Q: What does r2SCAN give for ScInGaAl3P6 [P3, No. 143]?
A: The total (electronic + ionic) dielectric constant is 11.0.

Task: estimate the PBEsol result for Li2Sc2Se3Te [C2, No. 5].
Answer: total (electronic + ionic) dielectric constant 8.3

Q: What does r²SCAN+D3(BJ)-ATM give for CaSr3S4 [P4/mmm] (+3% biaxial strain in the (100) plane, other dimensions held)?
A: The total (electronic + ionic) dielectric constant is 12.9.

Task: estimate the r2SCAN result for Li2AlInSeS3 [P1, No. 1].
Answer: total (electronic + ionic) dielectric constant 7.3

Task: estimate the PBEsol result for BaSr5SO3Te2 [Cm, No. 8] (remark: doubtful).
Answer: total (electronic + ionic) dielectric constant 21.2

Task: estimate the PBEsol result for Al2SbAs [P-4m2, No. 115] (1 + 1 superlattice) (remark: doubtful).
Answer: total (electronic + ionic) dielectric constant 12.8

Task: estimate the r²SCAN+D3(BJ)-ATM result for CuMg2AlS4 [I-42m].
Answer: total (electronic + ionic) dielectric constant 7.0

Task: estimate the r²SCAN+D3(BJ) result for BaSrMgMoO6 [F-43m, No. 216].
Answer: total (electronic + ionic) dielectric constant 26.0

Task: estimate the PBEsol result for Sc2InYN4 (scandium indium yttrium nitride) [Cmmm, No. 65] (remark: doubtful).
Answer: total (electronic + ionic) dielectric constant 107.0

Q: What does PBEsol give for Li6NCl3 [P-3m1, No. 164]?
A: The total (electronic + ionic) dielectric constant is 10.4.

Task: estimate the PBEsol result for Ca2AuO2Br [R-3m].
Answer: total (electronic + ionic) dielectric constant 9.3

Task: estimate the r2SCAN result for Ca2CO4 [Pnma, No. 62].
Answer: total (electronic + ionic) dielectric constant 9.0

Task: estimate the r2SCAN result for FrRb3Se2 (francium rubidium selenide) [P-4m2, No. 115].
Answer: total (electronic + ionic) dielectric constant 6.2

Task: estimate the r2SCAN result for rubidium hexafluorotantalate (RbTaF6) [Fm-3m, No. 225] (+3% uniaxial strain along [111], other dimensions held).
Answer: total (electronic + ionic) dielectric constant 3.5

Task: estimate the PBEsol result for BiScS3 (bismuth scandium sulfide) [P21/m, No. 11].
Answer: total (electronic + ionic) dielectric constant 27.1

Task: estimate the r2SCAN result for BeCd3S2Se2 [R3m, No. 160].
Answer: total (electronic + ionic) dielectric constant 9.7

Task: estimate the r2SCAN result for P2O5 [Fdd2].
Answer: total (electronic + ionic) dielectric constant 4.7

Q: What does r2SCAN give for NaAg2InCl6 (sodium silver indium chloride) [R3, No. 146] (-1.5% biaxial strain in the (0001) plane)?
A: The total (electronic + ionic) dielectric constant is 7.9.

Q: What does PBEsol give for Mo3WO12 (molybdenum tungsten oxide) [P1, No. 1] (-1.5% biaxial strain in the (001) plane)?
A: The total (electronic + ionic) dielectric constant is 29.9.

As measured, SiO2 (amorphous, fused quartz) has a static permittivity of 3.9 (at 1 MHz).
Q: What does r²SCAN+D3(BJ) give for silica (SiO2) [C2221, No. 20]?
A: The total (electronic + ionic) dielectric constant is 3.9.

Q: What does r2SCAN give for Ca4TeSF4 [C2/m, No. 12] (on the lattice of Ca4SeSF4)?
A: The total (electronic + ionic) dielectric constant is 9.3.

Q: What does PBEsol give for InBPSb [R3m, No. 160] (remark: doubtful)?
A: The total (electronic + ionic) dielectric constant is 15.1.

Task: estimate the r2SCAN result for Zn2Sn2Se3Te [Cm, No. 8] (remark: doubtful).
Answer: total (electronic + ionic) dielectric constant 14.9

Task: estimate the PBEsol result for ScTaN2O [Fmm2, No. 42].
Answer: total (electronic + ionic) dielectric constant 28.0

Q: What does r²SCAN+D3(BJ)-ATM give for Be2ZnCdSe4 (beryllium zinc cadmium selenide) [Pm, No. 6]?
A: The total (electronic + ionic) dielectric constant is 8.9.

Q: What does r2SCAN give for InGaB2N4 [R3m, No. 160] (remark: doubtful)?
A: The total (electronic + ionic) dielectric constant is 17.1.

Q: What does PBEsol give for Ba3SrMg2As4 [Cm] (remark: doubtful)?
A: The total (electronic + ionic) dielectric constant is 17.1.

Q: What does PBEsol give for Mg4Sn3GeP8 [P1, No. 1]?
A: The total (electronic + ionic) dielectric constant is 11.9.

Experiment gives unstrained TiO2 (phase not stated) a static permittivity of 100 (same at 1 MHz).
Q: What does PBEsol give for titanium dioxide(B) [C2/m, No. 12] (+1% uniaxial strain along [010])?
A: The total (electronic + ionic) dielectric constant is 34.0.

Task: estimate the r2SCAN result for HfSi3C4 [P-4m2] (remark: doubtful).
Answer: total (electronic + ionic) dielectric constant 12.9

Q: What does BLYP give for LiTiRhPb intermetallic [F-43m, No. 216] (on the lattice of LiZrRhPb) (remark: doubtful)?
A: The total (electronic + ionic) dielectric constant is 55.9.

Task: estimate the PBEsol result for MgZnCuInS4 [I-4, No. 82] (+6.75% shear strain between [001] and [110]) (remark: doubtful).
Answer: total (electronic + ionic) dielectric constant 9.9